Computed values

Q: What does r2SCAN+rVV10 give for monoclinic Au4 Cu1 Mn1 in P2/m (remark: doubtful: the cell and its end members may not have kept one structure)?
A: The energy of mixing from Au2Cu and Au2Mn in the I4/mmm structure is 24.42 meV/atom.